Computed values

r²SCAN run on Sc2RuSn (P4/mmm), recoil-free γ-ray resonance absorption by tin-119 finished: Sn Mössbauer isomer shift with respect to CaSnO3 or SnO2 = 2.04 mm/s, tin quadrupole splitting Δ = 1.07 mm/s, principal EFG component Vzz at the Sn site = -13.0 ×10²¹ V/m², Sn quadrupolar asymmetry parameter ηQ = 0.00
r²SCAN run on CuSn (Cmcm), recoil-free γ-ray resonance absorption by tin-119 finished: Sn Mössbauer isomer shift with respect to CaSnO3 or SnO2 = 2.27 mm/s, tin quadrupole splitting Δ = -0.42 mm/s, principal EFG component Vzz at the Sn site = 4.58 ×10²¹ V/m², Sn quadrupolar asymmetry parameter ηQ = 0.79
r²SCAN run on SrSnGe (P63/mmc), 119Sn Mössbauer spectrum finished: Sn Mössbauer isomer shift with respect to CaSnO3 or SnO2 = 2.05 mm/s, tin quadrupole splitting Δ = 0.84 mm/s, principal EFG component Vzz at the Sn site = -10.2 ×10²¹ V/m², Sn quadrupolar asymmetry parameter ηQ = 0.00
r²SCAN run on Au4SnGe2 (C2/m), recoil-free γ-ray resonance absorption by tin-119 finished: Sn Mössbauer isomer shift with respect to CaSnO3 or SnO2 = 2.39 mm/s, tin quadrupole splitting Δ = 0.19 mm/s, principal EFG component Vzz at the Sn site = -2.19 ×10²¹ V/m², Sn quadrupolar asymmetry parameter ηQ = 0.51